Calculated properties

SnB2O3F2 (space group P31m) by r2SCAN+rVV10 -> formation energy per atom -2.57 eV atom⁻¹
ThAu2In, (110) film, about 12 Å thick, with Pd for the outermost Au by HSEsol -> calculated band gap Eg 0.00 eV
Y₄Mn₃Re₃Ni₂Si₈ (space group I4̄2m) by PBEsol -> density of states within about 0.4 eV of the Fermi energy 0.678 states/eV per atom, spin polarization near the Fermi level 5.60 %, largest on-site spin moment 2.401 Bohr magnetons, E_mix (ref. Y₂Mn₃NiSi₄ and Y₂Re₃NiSi₄, both P4̄m2) 9.205 meV/atom
Ba4BiI5 (space group Immm), (100) surface, 10.3 Å film by HSE12s -> ionization potential 3.50 eV
Fe-Rh-Al compound FeRh₃Al₂ (space group P4/mmm), (101)-oriented surface, film thickness 8.4 Å by HSE06 -> calculated band gap Eg 0.00 eV
Al4PAsSb2 (space group Cm), (010) surface, 6.2 Å film by HSEsol -> calculated smallest valence-to-conduction band gap at the same k-point 0.737 eV
CdAt2, neutral At-on-Cd antisite in a sheet, 36-atom cell, At-rich by HSE06 (remark: doubtful: it includes the strain energy of another functional's geometry) -> defect formation enthalpy ΔHf 0.17 eV
BaAlSiF (space group P4/nmm), neutral Ba vacancy (V_Ba), 32-atom host supercell, chemical potentials taken from the elemental phases by SevenNet-0 (machine-learned potential) -> defect formation enthalpy ΔHf 3.22 eV
Ba₂Zn₂O₂SeTe (space group P3m1), I-on-Se substitution (I_Se), substitution level 1/4 by r²SCAN -> average distance from the dopant site to its 3 nearest neighbors 3.444 Å, relative change in volume per atom 2.915 %
tantalum vanadium oxide TaVO₅ (space group P4/nmm) by B3LYP -> calculated max. energy gap near EF 3.458 eV, calculated highest occupied to lowest unoccupied eigenvalue gap 3.458 eV
Ga2Al2NP3 (space group P3m1), (11-20) surface, 5.5 Å film by SCAN+rVV10 -> electron affinity χ 4.27 eV
Sb₂Se₂Te (space group R3m), Ge-on-Te substitution (Ge_Te), substitution level 1/7 by HSE06+D3(BJ) (remark: doubtful: it includes the strain energy of another functional's geometry) -> energy of substitution 1.43 eV
K₄H₄Se₂Mo₅O₂₃ (space group C2), N-on-O substitution (N_O) (site 1 of 24), substitution level 1/46 by r²SCAN -> calculated max. energy gap near EF 2.705 eV, calculated highest occupied to lowest unoccupied eigenvalue gap 2.705 eV
lithium tungsten fluoride Li₂WF₆ (space group P3̄1m), neutral native W interstitial (Wᵢ), supercell of 27 atoms by r²SCAN (remark: doubtful: the average over energy may be far from the value at the Fermi level itself, and can even change the other way) -> density of states within about 0.4 eV of the Fermi energy 0.500 states/eV per atom
hafnium titanium bismuth antimonide Hf₂Ti₂BiSb (space group I4mm), (100)-oriented surface, film thickness 5.9 Å by PBEsol -> density of states within about 0.2 eV of the Fermi energy 1.379 states/eV per atom
Sr-Cu-In compound SrCu₂In₅ (space group C2/m), (001)-oriented surface, film thickness 12.1 Å by HSE06 -> density of states within about 0.2 eV of the Fermi energy 0.331 states/eV per atom
In₂Ga₄P₅Sb (space group Cm), neutral In vacancy (V_In) (next to 4 P), 36-atom host supercell, chemical potentials taken from the elemental phases by vdW-DF (remark: doubtful: it includes the strain energy of another functional's geometry) -> defect formation enthalpy ΔHf 2.33 eV
Ga-Ag compound GaAg₃ (space group Pm3̄m) by PBEsol -> average volume per atom 16.4 Å³ per atom
Zr₃CN₂ (space group P6̄m2) by LDA (remark: doubtful: it includes the strain energy of another functional's geometry) -> formation energy per atom -1.66 eV atom⁻¹
scandium zirconium manganese arsenide Sc₃Zr₃MnAs₂ (space group P31m), neutral antisite Mn on the As sublattice (Mn_As), 27-atom host supercell, chemical potentials taken from the elemental phases by PET-OMat-S (machine-learned potential) -> defect formation enthalpy ΔHf 3.35 eV
Ba-Pt-Zn compound BaPtZn₃ (space group Cmc2₁), (010)-oriented surface, film thickness 18.0 Å by r²SCAN (remark: doubtful: the cells may differ in a second way, such as a distortion that only some of them made, so their differences needn't come from the stated change) -> surface energy per unit area 0.56 J m-2
BaIrIn2 (space group R3m) by PBEsol -> density of states within about 0.2 eV of the Fermi energy 0.590 states/eV per atom, ⟨vF⟩ 4.033 10⁵ m/s, G_Hill 22.47 GPa, Young's modulus (Voigt–Reuss–Hill average) 59.60 GPa, elastic stiffness constant C11 112.6 GPa, elastic stiffness constant C12 66.41 GPa
K-Na-Bi compound K₂NaBi (space group P6₃/mmc), neutral Bi vacancy (V_Bi), 32-atom host supercell, chemical potentials taken from the elemental phases by PBEsol -> defect formation enthalpy ΔHf 2.53 eV
Bi₅SbS₄Te₅ (space group Cm), sheet, 2-layer by r2SCAN+D3(BJ) -> cleaving energy 0.30 J m-2
EuRhAl₄SiGe (space group I4/mmm) by r²SCAN -> magnetic moment 0.86 Bohr magnetons per atom
InGa3Al3P7 (space group R3m), neutral P vacancy (site 3 of 7), 42-atom cell by r²SCAN -> average outward breathing displacement of the defect's nearest neighbours -0.169 Å, maximum displacement of a host atom from its unrelaxed position 0.496 Å
CuTi2Te4 (space group I41/amd), Cr substituting for Cu, 1 in 4 by PBEsol -> energy of substitution 1.33 eV
Ti-Mo-Bi compound Ti₄MoBi (space group C2/m) by r²SCAN -> density of states within about 0.4 eV of the Fermi energy 0.766 states/eV per atom
LaYMo2O8 (space group I-4m2) by PBEsol (remark: doubtful: the cell and its end members may not have kept one structure) -> E_mix (ref. LaMoO₄ and YMoO₄, both I41/amd) 13.53 meV/atom
Nb-Ir-Ni compound NbIrNi₄ (space group F4̄3m), neutral Ni vacancy (V_Ni), supercell of 24 atoms by PBEsol -> average outward breathing displacement of the defect's nearest neighbours -0.100 Å, maximum displacement of a host atom from its unrelaxed position 0.117 Å
GaSiO₃ (space group P3̄1m), (112̄0)-oriented surface, film thickness 9.4 Å by HSE06 -> calculated band gap Eg 4.77 eV
Be₂Zn₂Te₃Se (space group Pm) by DD-r2SCANH -> calculated band gap Eg 2.58 eV